Calculations on Ti3SnO8 in Cmmm with r2SCAN+rVV10 yield a net magnetic moment of 0.0 μB per atom. Calculations on BiAuSe in Pca2_1 with r2SCAN+D4 yield a net magnetic moment of 0.0 μB per atom. Calculations on Ag2CdSiS4 in Pmn2_1 with r2SCAN+rVV10 yield a net magnetic moment of 0.0 μB per atom. With HSE06 hybrid DFT, we obtain for BaNb2O6 in Pmma a net magnetic moment of 0.0 μB per atom. With r2SCAN meta-GGA, we obtain for rock-salt ZrC in Fm-3m a net magnetic moment of 0.0 μB per atom. Calculations on Sr6YMn(BO3)6 in P-1 with r2SCAN+U (remark: the magnetic order is undecided) yield a net magnetic moment of 0.1 μB per atom. Calculations on HgBe2Te3 in Cc with HSE06 hybrid DFT yield a net magnetic moment of 0.0 μB per atom. With r2SCAN meta-GGA, we obtain for L12 Fe3Ge a net magnetic moment of 1.9 μB per atom. Experiment gives it a saturation moment per atom of 1.65 μB (cubic L1_2 (ε1), 0 K). With r2SCAN meta-GGA, we obtain for LaNi2Si in Cmcm a net magnetic moment of 0.0 μB per atom. Calculations on sulvanite-type Cu3NbTe4 with r2SCAN+rVV10 yield a net magnetic moment of 0.0 μB per atom. Calculations on La2Zr2O5S2 in I4/mmm with r2SCAN meta-GGA yield a net magnetic moment of 0.0 μB per atom. Calculations on YAlSe3 in Pnma with r2SCAN meta-GGA yield a net magnetic moment of 0.0 μB per atom. Calculations on K3NbO(AsO4)2 in Pnma with r2SCANh yield a net magnetic moment of 0.0 μB per atom. With r2SCAN meta-GGA, we obtain for Mg2HgZnS4 in Pmn2_1 a net magnetic moment of 0.0 μB per atom. With r2SCANh, we obtain for Zn3V2O8 in Cmce a net magnetic moment of 0.0 μB per atom. With r2SCAN meta-GGA, we obtain for Th3C2O in Immm a net magnetic moment of 0.0 μB per atom. Calculations on TbCd3 in P6_3/mmc with r2SCAN meta-GGA (remark: 4f moments left out) yield a net magnetic moment of 0.0 μB per atom. With r2SCAN meta-GGA, we obtain for Sc2Ga2S in R-3m a net magnetic moment of 0.0 μB per atom. Calculations on η-carbide W6Fe6C with r2SCAN meta-GGA yield a net magnetic moment of 1.1 μB per atom. With r2SCAN+rVV10, we obtain for Pd3Pb2Sb in Cmc21 a net magnetic moment of 0.0 μB per atom. Calculations on LaNi2GeSb in P4/nmm with r2SCAN+rVV10 yield a net magnetic moment of 0.0 μB per atom. With HSE06 hybrid DFT, we obtain for BaAgBiSe3 in Cmcm a net magnetic moment of 0.0 μB per atom. With HSE06+D3, we obtain for Hg2CdTe3 in Imm2 a net magnetic moment of 0.0 μB per atom. With r2SCAN meta-GGA, we obtain for FeCo3Al2 in P-3m1 a net magnetic moment of 0.9 μB per atom.